Computed values

We ran r²SCAN on Mg3Ag12Cd3Al2 [R-3m] and found that its magnetic moment per atom is 0.00 μ_B/atom.
When orthorhombic ThVB4 [No. 55] is calculated with PBEsol (remark: the magnetic order is undecided), the maximum local magnetic moment is 0.11 μB, the magnetization is 0.02 T, the absolute DOS spin polarization at EF is 9 % and the E(lowest non-FM order) − E(FM) is 2 meV per magnetic atom.
We ran optB86b-vdW on monoclinic ordered BiBr0.5Cl0.5 [No. 12] and found that its density ρ is 6.85 g/cc and its energy relative to competing phases is 24 meV per atom.
We ran r²SCAN on perovskite SrHfS3 [Pnma] and found that its calculated EP at the smallest direct gap is 0.00 eV.
When monoclinic Cd(SCN)2 [No. 12] is calculated with r²SCAN, the ion-clamped dielectric constant (r²SCAN) is 3.32.
We ran r²SCAN on monoclinic ThB2P2O10 [No. 13] (no spin) and found that its volume is 13.9 Å³ per atom.
We ran r²SCAN with spin-orbit coupling on PbHgO2 [R-3m] and found that its E_inv (r2SCAN, negative for inverted bands) is 2.07 eV.
When orthorhombic K3Pd2As4 [No. 38] is calculated with r²SCAN+rVV10, the volume is 30.6 Å³ per atom.
We ran PBEsol on monoclinic SbBO3 [No. 14] and found that its volume is 14.3 Å³ per atom.
We ran r²SCAN+rVV10 on orthorhombic InSe [No. 58] and found that its averaged effective mass of the heavier carrier type (electron or hole) is 0.38 m0.
We ran r²SCAN on orthorhombic RbBa3Ge4 [No. 25] and found that its density ρ is 4.87 g/cc, its energy relative to competing phases is 45 meV per atom, its E_coh per atom is 3.36 eV/atom and its total DOS at the Fermi energy is 0.42 per eV per atom.
When rhombohedral Tl2YSbS4 [No. 166] is calculated with HSE06, the calculated minimum direct band gap is 0.99 eV.
We ran r²SCAN on CaWN3 [C2/m] and found that its density ρ is 6.10 g/cc and its E_coh per atom is 5.68 eV/atom.
We ran HSE06 on Ca2BN2(N3) [C2/m] and found that its calculated minimum direct band gap is 4.06 eV, its density ρ is 2.15 g/cc and its energy relative to competing phases is 64 meV per atom.
When Cs2CdTiSe4 [Fddd] is calculated with r²SCAN, the E_f is -1.34 eV/atom.
When rhombohedral AlTe6I3 [No. 167] is calculated with r²SCAN+D4, the absolute VBM offset between spin channels is 0.00 eV.
We ran Boltzmann equation in PET-MAD, on a structure that the potential relaxed and DFT didn't on LaYGeI2 [P3m1] (temperature: 300) and found that its ratio of coherences' conductivity κC to total lattice thermal conductivity at 300 K (Boltzmann equation, machine-learned force field) is 2 %, its τ_4ph⁻¹/τ_tot⁻¹ for heat-carrying phonons at T = 300 K (machine-learned potential, Boltzmann equation) is 7 % and its phonon MFP at 50% of cumulative κL at 300 K from the Boltzmann transport equation with an MLIP is 38.8 nm.
We ran PBEsol with the coupling to phonons on perovskite CaPdH3 and found that its electronic heat capacity coefficient γel is 1.98 mJ/(mol K²).
When Cs2LiTaS4 [Fddd] is calculated with HSE06, the magnetic moment per atom is 0.00 μ_B/atom.
We ran r²SCAN+rVV10 on orthorhombic RbY2CuSe4 [No. 63] and found that its magnetic moment per atom is 0.00 μ_B/atom.
When tetragonal LiInO2 [No. 141] is calculated with r²SCAN, the maximum eigenvalue of the hole effective-mass tensor is 44.148 m0 and the energy separation between the highest and second-highest valence bands at the VBM k-point is 0.20 eV.
We ran r²SCAN on tetragonal CsHg2Bi2 [No. 139] and found that its E_f is -0.22 eV/atom.
When rhombohedral BaNb2WSe6 [No. 155] is calculated with r²SCAN+rVV10, the E_f is -1.20 eV/atom.
When tetragonal PbZr(AsO4)2 [No. 82] is calculated with HSE06, the calculated minimum direct band gap is 3.64 eV.
When hexagonal FrV3O6(TeO3)2 [No. 173] is calculated with r²SCAN, the calculated band gap is 2.93 eV.
We ran r²SCAN on trigonal CaMn2P2 [No. 164] and found that its average electron effective mass is 1.08 m0.
When La2Te2S [Cmc21] is calculated with DD-r²SCANH with spin-orbit coupling, the DD-r²SCANH Eg(min. direct) − Eg(fundamental) is 0.07 eV.
We ran r²SCAN on Ti3ZnN [Cmcm] and found that its density ρ is 5.48 g/cc, its energy relative to competing phases is -25 meV per atom, its E_coh per atom is 5.07 eV/atom and its total DOS at the Fermi energy is 0.66 per eV per atom.
We ran self-consistent phonons (a learned potential corrected by r²SCAN, on DFT's structure as the potential relaxed it when warm) on monoclinic Cs2Ti2O5 [No. 12] (temperature: 300) and found that its lowest static mode wavenumber in the superlattice at 300 K from SCPH using an r2SCAN-corrected machine-learned force field is 31 cm⁻¹, its lowest cell-doubling ω_static (SCPH, 300 K, r2SCAN-corrected MLP) is 36 cm⁻¹, its static-limit frequency of the softest q = 0 optical phonon at 300 K from SCPH with a machine-learned force field corrected to r²SCAN is 47 cm⁻¹, its vibrational anharmonicity σ at 300 K calculated by SCPH with an r2SCAN-corrected machine-learning force field is 0.21, its SCPH volume V at T = 300 K with an interatomic potential corrected to the r2SCAN level is 18.22 Å³ per atom and its vibrational free energy F_vib at T = 300 K (SCPH, r²SCAN-corrected ML potential) is 17.4 meV per atom.
We ran an independent-particle absorption spectrum (r²SCAN+rVV10, shifted to HSE06's gap) on WO(P2O7) [C2/m] and found that its Δn at 589 nm is 0.107, its RI at 589 nm is 1.91 and its calculated offset of the absorption edge above Eg is 0.48 eV.
When tetragonal CaRu2As2 [No. 139] is calculated with PBEsol, the lowest principal resistivity ρ_min at 300 K (phonon scattering only) is 14.17 μΩ-cm, the ratio of the largest to the smallest principal resistivity is 1.85, the phonon-limited electrical resistivity at 77 K from the Ziman formula is 3.33 μΩ-cm, the relative temperature coefficient of the electron-phonon resistivity, d(ln ρ)/dT, at 300 K is 0.36 % per K, the Drude scattering time τ at 300 K is 16.5 fs and the unscreened plasma energy ħω_p calculated with the PBEsol functional is 3.82 eV.
When monoclinic TlBiO2 [No. 3] is calculated with HSE06 with spin-orbit coupling, the αR (CBM, HSE06) is 0.72 eV Å, the fraction of the CBM spin texture along a single axis (HSE06) is 99 %, the overall proportion of CBM spin polarization along one axis from HSE06 is 99 %, the HSE06 VBM valley splitting is 0.000 meV and the HSE06 lowest direct band gap minus fundamental band gap, both including spin–orbit coupling is 0.17 eV.